First-principles data

Calculations on YGaAlN3 (P21, no. 4) (+2.4% uniaxial strain along [010]) with HSE06@PBE yield a calculated band gap of 4.0 eV. Calculations on Cs6OCl4 (R-3c, no. 167) (+2% uniaxial strain along [0001]) with HSE06@PBE yield a calculated band gap of 3.7 eV. Calculations on NaAgFeO2 (Cmc21, no. 36) with r2SCAN yield a largest spin moment on one atom of 3.630 μB. With r2SCAN, we obtain for Nb2W2S3Se5 (P3m1, no. 156) a density of states within about 0.4 eV of the Fermi level of 0.349 states/eV per atom.